Task: estimate the PBEsol+DMFT at 600 K, paramagnetic result for cubic NdMn₇O₁₂ in Im-3 (remark: 4f moments left out; 4f levels left out).
Answer: largest single-axis instantaneous local moment from dynamical mean-field theory 4.03 μB, largest dynamically screened local magnetic moment along a single axis in the paramagnetic phase (DMFT) 3.95 μB and computed paramagnetic-phase band gap from dynamical mean-field theory 0.0 eV

Task: estimate the HSE result for tetragonal Cd₃BeS₄ in I-42m.
Answer: computed smallest valence-to-conduction band separation at the same k-point 2.71 eV

Q: What does HSE give for Au4Sb2O5 in Pnna?
A: The computed electronic band gap is 2.28 eV.

Q: What does r²SCAN give for the (213) face of tetragonal Ta₅Ge₃ in I4/mcm?
A: The surface energy σ is 2.03 J m⁻².

Q: What does the RPA on formation and cohesion (on r2SCAN's orbitals) give for MnP-type iridium monosilicide in Pnma?
A: The RPA atomization energy per atom is 6.50 eV atom⁻¹ and the RPA formation energy is -0.64 eV atom⁻¹.
Measurements on IrSi (Pnma) find a formation enthalpy of -128 kJ/mol, or -0.661 eV/atom (298 K).

Q: What does r²SCAN give for MnGaSi in I4/mmm?
A: The bulk modulus B0 is 153 GPa.

Task: estimate the r²SCAN result for tetragonal MnFeCo₂ in P4/mmm.
Answer: cell volume per atom 11.5 Å³/atom

Task: estimate the r²SCAN result for the (120) face of tetragonal V₃P in P4₂/n.
Answer: surface energy σ 2.49 J m⁻²

Task: estimate the r²SCAN result for HfTaRe in Imma.
Answer: magnetic moment per atom 0.00 μB per atom

Task: estimate the r²SCAN result for rhombohedral Ba₂CaB₆O₁₂ in R-3.
Answer: bulk modulus B0 56 GPa

Task: estimate the r²SCAN result for the (010) face of orthorhombic Zr₃S₄ in Cmmm.
Answer: surface energy σ 0.61 J m⁻²

Task: estimate the HSE result for rhombohedral uranyl fluoride (UO₂F₂) in R-3m.
Answer: computed smallest valence-to-conduction band separation at the same k-point 4.99 eV